According to DFT (r2SCAN), tetragonal Al3 Ge1 La2 Pd4 in P4̄m2, no. 115 has an ε″ (interband, 3 eV) of 6.2 and an ε″ (interband, 5 eV) of 6.6.
According to r2SCAN+rVV10, tetragonal K1 La1 Li1 Te4 in P4/nmm, no. 129 has an ε″ (interband, 3 eV) of 3.9 and an ε″ (interband, 5 eV) of 8.4.
According to r2SCAN+U, NiRhO4 in P2/m has an ε″ (interband, 0.5 eV) of 15, an ε″ (interband, 0.75 eV) of 22, an ε″ (interband, 1 eV) of 22, an ε″ (interband, 1.25 eV) of 21, an ε″ (interband, 1.5 eV) of 17 and an ε″ (interband, 2 eV) of 10.
According to DFT (r2SCAN), V3GeN in Cmcm has an ε″ (interband, 3 eV) of 12 and an ε″ (interband, 5 eV) of 12.
According to DFT (r2SCAN), rhombohedral Ag1 Ca4 Pd1 Pt2 in R3̄m, no. 166 has an ε″ (interband, 0.5 eV) of 31, an ε″ (interband, 0.75 eV) of 22, an ε″ (interband, 1 eV) of 28, an ε″ (interband, 1.25 eV) of 48, an ε″ (interband, 1.5 eV) of 31 and an ε″ (interband, 2 eV) of 10.
According to DFT (r2SCAN), hexagonal Er1 Hg3 in P6₃/mmc, no. 194 has an ε″ (interband, 3 eV) of 9.6 and an ε″ (interband, 5 eV) of 5.3.
According to DFT (r2SCAN), tetragonal C1 N2 Ti6 in P4₂/mnm, no. 136 has an ε″ (interband, 0.5 eV) of 30, an ε″ (interband, 0.75 eV) of 24, an ε″ (interband, 1 eV) of 23, an ε″ (interband, 1.25 eV) of 21, an ε″ (interband, 1.5 eV) of 19 and an ε″ (interband, 2 eV) of 16.
According to DFT (r2SCAN), rhombohedral Ni1 Si2 Y1 in R3̄m, no. 166 has an ε″ (interband, 3 eV) of 15 and an ε″ (interband, 5 eV) of 10.
At the DFT (r2SCAN) level, monoclinic S2 Se3 Y6 Zn1 in C2/m, no. 12 shows an ε″ (interband, 0.5 eV) of 25, an ε″ (interband, 0.75 eV) of 21, an ε″ (interband, 1 eV) of 22, an ε″ (interband, 1.25 eV) of 18, an ε″ (interband, 1.5 eV) of 13 and an ε″ (interband, 2 eV) of 7.8.
At the DFT (r2SCAN) level, tetragonal Fe4 Ga1 Ir2 Si1 in P4̄m2, no. 115 shows an ε″ (interband, 0.5 eV) of 33, an ε″ (interband, 0.75 eV) of 18, an ε″ (interband, 1 eV) of 19, an ε″ (interband, 1.25 eV) of 19, an ε″ (interband, 1.5 eV) of 20 and an ε″ (interband, 2 eV) of 31.
According to DFT (r2SCAN), monoclinic Au6 Pd1 Zn2 in C2/m, no. 12 has an ε″ (interband, 3 eV) of 7.8 and an ε″ (interband, 5 eV) of 5.0.
At the DFT (r2SCAN) level, tetragonal Hf4 Rh1 Ru3 in I4/mmm, no. 139 shows an ε″ (interband, 0.5 eV) of 74, an ε″ (interband, 0.75 eV) of 31, an ε″ (interband, 1 eV) of 26, an ε″ (interband, 1.25 eV) of 20, an ε″ (interband, 1.5 eV) of 19 and an ε″ (interband, 2 eV) of 17.
At the DFT (r2SCAN) level, tetragonal Ir1 Ti2 Zn1 in P4/mmm, no. 123 shows an ε″ (interband, 3 eV) of 12 and an ε″ (interband, 5 eV) of 9.8.
According to DFT (r2SCAN), cubic Ga1 Ir1 Mn1 Zn1 in F4̄3m, no. 216 has an ε″ (interband, 0.5 eV) of 26, an ε″ (interband, 0.75 eV) of 19, an ε″ (interband, 1 eV) of 14, an ε″ (interband, 1.25 eV) of 12, an ε″ (interband, 1.5 eV) of 12 and an ε″ (interband, 2 eV) of 12.
According to DFT (r2SCAN), hexagonal B2 In1 Ta3 in P6₃/mmc, no. 194 has an ε″ (interband, 3 eV) of 17 and an ε″ (interband, 5 eV) of 12.
According to r2SCAN+rVV10, cubic Au1 Bi1 Sb1 in P2₁3, no. 198 has an ε″ (interband, 3 eV) of 17 and an ε″ (interband, 5 eV) of 4.9.